According to r2SCAN meta-GGA, He_i in ScGdO2 in R-3m has a He-induced change in net cell magnetic moment (one atom added) of 0.00 μ_B.
According to r2SCAN meta-GGA, orthorhombic calcium metagermanate perovskite has a clamped-ion permittivity ε_∞ computed with the r2SCAN functional of 4.08.